Crystal & Symmetry & Case & Method & Remark & Average outward displacement of the defect's nearest neighbors [Å] & max. displacement of host atoms [Å] \\
\hline
monoclinic Sn$_5$Ge$_4$Si & No. 8 & neutral vacant Sn site (Va$_\text{Sn}$) (site 2 of 5), 30-atom supercell & r²SCAN & - & -0.428 & 0.548 \\
monoclinic Zr$_2$Sn$_3$Se$_{10}$ & No. 12 & neutral vacant Sn site (Va$_\text{Sn}$) (site 2 of 2), 30-atom supercell & r2SCAN+D3(BJ) & doubtful: the cell, or its vacuum, may be too small for this result & -0.102 & 1.662 \\
rhombohedral Hf$_6$TiN$_7$ & No. 148 & neutral Ti antisite on the Hf site (Ti$_\text{Hf}$), 28-atom supercell & r²SCAN & - & 0.000 & 0.087 \\
triclinic Cd$_3$Zn$_4$Te$_7$ & No. 1 & neutral vacant Cd site (Va$_\text{Cd}$) (site 3 of 3), 42-atom supercell & r²SCAN & - & -0.222 & 0.250 \\